Simulation summary

HfZrO₄ in Pc, Y–F defect pair (Y_Zr–F_O), polar orthorhombic phase, Hf and Zr in alternate (001) planes, charge -1, spin 1/2, on the O site with 1 Hf and 2 Zr at a mean 2.11 Å, about C1 symmetry, nucleus: Zr with 7 O at 2.07 to 2.22 Å, 3.33 Å from the atom with the most spin by HSE06 (remark: hardly checked against measurements for such a metal; this charge is never the stable one; the orbital term is left out, and may be large; the isotropic part lacks core polarization) → anisotropic component (A∥ − A_iso)/2 of the ⁹¹Zr hyperfine tensor -2.94 MHz
monoclinic ZrO₂, Ta–N defect pair (Ta_Zr–N_O), charge -1, spin 1/2, on the O site with 4 Zr at a mean 2.21 Å, about C1 symmetry, nucleus: Zr with 6 O at 2.07 to 2.32 Å and 1 N at 2.19 Å, 3.26 Å from the atom with the most spin by r2SCAN on HSE06 geometries (remark: hardly checked against measurements for such a metal; the isotropic part lacks core polarization; in a test radical the isotropic part was over 25% off the all-electron value) → anisotropic component (A∥ − A_iso)/2 of the ⁹¹Zr hyperfine tensor 2.29 MHz